Calculated properties

We ran r2SCAN+rVV10 on a lone gold adatom on otherwise adsorbate-free β-Si3N4(0001) (unreacted on the surface) (remark: this method missed its lab check; the surface is metastable, as it has a lower form) and found that its adsorption energy relative to the isolated gas-phase atom (positive = exothermic) is 2.78 eV.
When a single W adatom on α-cristobalite SiO2(101) with 4.9 single silanols per nm² (unreacted with the surface) is calculated with HSE06+D3(BJ)//r2SCAN+rVV10 (remark: the same calculation in r2SCAN+rVV10 missed its lab check; rests on an intact structure that is metastable against reacting with the surface), the adsorption energy relative to the isolated gas-phase atom (positive = exothermic) is 0.39 eV.
When an isolated Fe adatom on W(110) (unreacted on the surface) is calculated with RPBE (remark: the same calculation in r2SCAN+rVV10 missed its lab check), the adsorption energy relative to the isolated gas-phase atom (positive = exothermic) is 4.03 eV.
When an isolated Ru adatom on Ta(110) (unreacted on the surface) is calculated with PBEsol (remark: the same calculation in r2SCAN+rVV10 missed its lab check), the adsorption energy relative to the isolated gas-phase atom (positive = exothermic) is 7.73 eV.
We ran r2SCAN+rVV10 on an isolated Sb adatom on Mo(110) (unreacted on the surface) (remark: this method missed its lab check) and found that its adsorption energy relative to the isolated gas-phase atom (positive = exothermic) is 4.86 eV.
When a single W adatom on Ru(0001), with a full layer of H in fcc hollows (including any reaction with the surface) is calculated with PBEsol (remark: the same calculation in r2SCAN+rVV10 missed its lab check; it reacts with the surface, and a lower structure may well be missing), the adsorption energy relative to the isolated gas-phase atom (positive = exothermic) is 5.86 eV.
When an isolated Sb adatom on single-layer WS2 (unreacted on the surface) is calculated with PBEsol (remark: the same calculation in r2SCAN+rVV10 missed its lab check), the adsorption energy relative to the isolated gas-phase atom (positive = exothermic) is 0.20 eV.
We ran r2SCAN+rVV10 on an isolated Rh adatom on clean, distorted cubic TaN(100) (unreacted on the surface) (remark: this method missed its lab check; the slab's magnetism may be an artefact; a soft, vacancy-free slab, unlike the real crystal) and found that its adsorption energy relative to the isolated gas-phase atom (positive = exothermic) is 4.48 eV.
We ran r2SCAN+rVV10 on an isolated Al adatom on Cu(100) (unreacted on the surface) (remark: this method missed its lab check) and found that its adsorption energy relative to the isolated gas-phase atom (positive = exothermic) is 3.79 eV.
When a single tungsten adatom on a bare ZrN(100) surface (unreacted on the surface) is calculated with RPBE (remark: the same calculation in r2SCAN+rVV10 missed its lab check), the adsorption energy relative to the isolated gas-phase atom (positive = exothermic) is 3.53 eV.
We ran rev-vdW-DF2 on a single Ti adatom on hydroxylated α-Al2O3(0001), with 15.3 bridging OH per nm² (surface reactions not excluded) (remark: the same calculation in r2SCAN+rVV10 missed its lab check; it reacts with the surface, and a lower structure may well be missing) and found that its adsorption energy relative to the isolated gas-phase atom (positive = exothermic) is 1.46 eV.
When a single Cu adatom on bare Si0.5Ge0.5(100), with buckled dimers (p(2×2)) (unreacted on the surface) is calculated with PBEsol (remark: the same calculation in r2SCAN+rVV10 missed its lab check), the adsorption energy relative to the isolated gas-phase atom (positive = exothermic) is 2.92 eV.
We ran r2SCAN+rVV10 on an isolated Cu adatom on Al(111) (unreacted on the surface) (remark: this method missed its lab check) and found that its adsorption energy relative to the isolated gas-phase atom (positive = exothermic) is 3.08 eV.
When a lone aluminum adatom on otherwise adsorbate-free β-Mo2N(001) (unreacted on the surface) is calculated with RPBE (remark: the same calculation in r2SCAN+rVV10 missed its lab check), the adsorption energy relative to the isolated gas-phase atom (positive = exothermic) is 3.22 eV.
When a single Co adatom on Si(111), with one CH3 on each top Si atom (unreacted on the surface) is calculated with PBEsol (remark: the same calculation in r2SCAN+rVV10 missed its lab check; an atom lies within the surface), the adsorption energy relative to the isolated gas-phase atom (positive = exothermic) is 4.59 eV.
We ran PBEsol on a single silver adatom on a bare GaAs(110) surface (unreacted on the surface) (remark: the same calculation in r2SCAN+rVV10 missed its lab check) and found that its adsorption energy relative to the isolated gas-phase atom (positive = exothermic) is 1.88 eV.
We ran RPBE on an isolated nickel adatom on TiN(111) with NH groups filling all nitrogen sites of the next growth layer (unreacted on the surface) (remark: the same calculation in r2SCAN+rVV10 missed its lab check; an idealized termination) and found that its adsorption energy relative to the isolated gas-phase atom (positive = exothermic) is 2.32 eV.
When an isolated Au adatom on Co(0001) (unreacted on the surface) is calculated with r2SCAN+rVV10 (remark: this method missed its lab check), the adsorption energy relative to the isolated gas-phase atom (positive = exothermic) is 3.61 eV.
We ran r2SCAN+rVV10 on a single tantalum adatom on a bare InP(110) surface (surface reactions not excluded) (remark: this method missed its lab check; it reacts with the surface, and a lower structure may well be missing) and found that its adsorption energy relative to the isolated gas-phase atom (positive = exothermic) is 5.95 eV.
When an individual nickel atom on otherwise adsorbate-free germanium (100) with rows of buckled dimers forming a p(2×2) structure (surface reactions not excluded) is calculated with rev-vdW-DF2 (remark: the same calculation in r2SCAN+rVV10 missed its lab check; an atom lies within the surface; it reacts with the surface, and a lower structure may well be missing; the program warned about an electronic state), the adsorption energy relative to the isolated gas-phase atom (positive = exothermic) is 4.16 eV.
We ran HSE06+D3(BJ)//r2SCAN+rVV10 on an isolated Au adatom on single-layer MoS2 (unreacted on the surface) (remark: the same calculation in r2SCAN+rVV10 missed its lab check) and found that its adsorption energy relative to the isolated gas-phase atom (positive = exothermic) is 0.94 eV.
We ran r2SCAN+rVV10 on a single Ru adatom on bare IrO2(110) (unreacted with the surface) (remark: this method missed its lab check; may include a change of the surface itself; the thin slab distorts) and found that its adsorption energy relative to the isolated gas-phase atom (positive = exothermic) is 4.30 eV.
When a single Rh adatom on bare C54-TiSi2(001) (surface reactions not excluded) is calculated with PBEsol (remark: the same calculation in r2SCAN+rVV10 missed its lab check; may include a change of the surface itself; it reacts with the surface, and a lower structure may well be missing; the thin slab distorts; the surface is metastable, as it has a lower form), the adsorption energy relative to the isolated gas-phase atom (positive = exothermic) is 7.73 eV.
We ran r2SCAN+rVV10 on a single W adatom on monolayer h-BN (unreacted on the surface) (remark: this method missed its lab check) and found that its adsorption energy relative to the isolated gas-phase atom (positive = exothermic) is 0.34 eV.